{"compound": "rhombohedral CdMgGe2O6", "space_group": "No. 146", "method": "PBEsol", "hole effective mass m_h* harmonically averaged over directions [mₑ]": 2.122, "modulus of rigidity (Hill average) [GPa]": 74.84, "polycrystalline Young's modulus (Hill) [GPa]": 195.3, "highest Γ-point phonon frequency of the simulation cell [cm^-1]": 678.3, "energy relative to the composition-weighted average of CdGeO3 and MgGeO3 in their R-3 forms [meV per atom]": 13.60, "polycrystalline Poisson's ratio ν (Hill average)": 0.305}
{"compound": "cubic ZnS", "space_group": "No. 216", "system": "constrained to the ZnSe lattice", "method": "rSCAN", "hole effective mass m_h* harmonically averaged over directions [mₑ]": 0.382, "observed": "unstrained ZnS (zincblende, F-43m): hole mass = 0.59 m_e (300 K)"}
{"compound": "corundum-type Ga2O3", "method": "PBE+D3", "hole effective mass m_h* harmonically averaged over directions [mₑ]": 1.375}
{"compound": "B3 ZnO", "system": "[110] axis strained by +2.4%, remaining dimensions unchanged", "method": "r2SCAN", "hole effective mass m_h* harmonically averaged over directions [mₑ]": 0.504, "energy relative to the unstrained structure [meV per atom]": 4.654, "σ (uniaxial, tension positive) [GPa]": 5.320, "observed": "unstrained ZnO (P63mc): hole mass = 0.59 m_e (overall value)"}
{"compound": "rock-salt MgO", "system": "-3.6% biaxial strain in (111), no Poisson relaxation", "method": "PBE", "hole effective mass m_h* harmonically averaged over directions [mₑ]": 0.872, "energy relative to the unstrained structure [meV per atom]": 34.13, "average in-plane stress (σ_xx + σ_yy)/2 (tensile > 0) [GPa]": -16.76}
{"compound": "rhombohedral MgGeN2", "space_group": "No. 166", "method": "rev-vdW-DF2", "hole effective mass m_h* harmonically averaged over directions [mₑ]": 0.701}
{"compound": "tetragonal PbCdS2", "space_group": "No. 115", "system": "constrained to the CdHgS2 lattice", "method": "MS2", "hole effective mass m_h* harmonically averaged over directions [mₑ]": 0.657}
{"compound": "antifluorite Na2O", "method": "PBE", "remark": "doubtful", "hole effective mass m_h* harmonically averaged over directions [mₑ]": 1.320}
{"compound": "orthorhombic AlInN2", "space_group": "No. 26", "system": "constrained to the GaAlN2 lattice", "method": "r²SCAN+D3(BJ)", "hole effective mass m_h* harmonically averaged over directions [mₑ]": 0.877}
{"compound": "sphalerite-type CdTe", "system": "[111] axis strained by -3%, remaining dimensions unchanged", "method": "revPBE+D3(BJ)", "hole effective mass m_h* harmonically averaged over directions [mₑ]": 0.191, "observed": "unstrained CdTe (zincblende, F-43m): hole mass = 0.66 m_e"}
{"compound": "B1 CsF", "method": "LDA", "hole effective mass m_h* harmonically averaged over directions [mₑ]": 1.571}
{"compound": "zinc-blende SiC", "method": "PBE", "hole effective mass m_h* harmonically averaged over directions [mₑ]": 0.495, "observed": "hole mass = 0.45 m_e (3C)"}
{"compound": "rock-salt NaF", "space_group": "Fm-3m", "system": "at 4.5 GPa", "method": "revPBE", "hole effective mass m_h* harmonically averaged over directions [mₑ]": 2.567}
{"compound": "cubic Na2S", "method": "mBJ", "remark": "doubtful", "hole effective mass m_h* harmonically averaged over directions [mₑ]": 1.931}
{"compound": "chalcopyrite-type LiPN2", "system": "P = 20 GPa", "method": "PBEsol", "hole effective mass m_h* harmonically averaged over directions [mₑ]": 1.249}
{"compound": "trigonal AlInP2", "space_group": "No. 156", "system": "-1.6% (0001) biaxial strain", "method": "PBEsol", "hole effective mass m_h* harmonically averaged over directions [mₑ]": 0.296, "modulus of rigidity (Hill average) [GPa]": 37.06, "polycrystalline Young's modulus (Hill) [GPa]": 96.77, "elastic constant C11 [GPa]": 137.3, "elastic constant C12 [GPa]": 61.74}